BaSb2O4 (space group C2/m) was studied in r2SCAN+rVV10, where its vibrational free energy (50 K) equals 52 meV/atom, its vibrational free energy (100 K) equals 48 meV/atom, its vibrational free energy (200 K) equals 33 meV/atom, its vibrational free energy (298 K) equals 8 meV/atom, its vibrational free energy (600 K) equals -105 meV/atom and its vibrational free energy (1000 K) equals -311 meV/atom.